When the reaction [C4H9N]H* + Ru(EtCp)2 → [C4H9N]Ru(EtCp)* + EtCpH (Ru(EtCp)2 = bis(ethylcyclopentadienyl)ruthenium) at a full inhibitor layer of butylamine (bound by BuNH2 → C4H10N* + ½ H2; 2.5 per nm²) on clean Ru(0001) (1.57 nm² periodic slab model) is calculated with optB88-vdW//r²SCAN+rVV10 (remark: not checked against measurements; the separated products may be too high), the reaction energy including product desorption, relative to the separated reactants is 2.16 eV.

When the reaction CCHCHC(O)CHC* → CCHC(O)CHCC* + H* on Mo(110) is calculated with RPBE//rev-vdW-DF2 (remark: not checked against measurements), the energy change of the surface reaction, each species adsorbed on its own is -0.04 eV.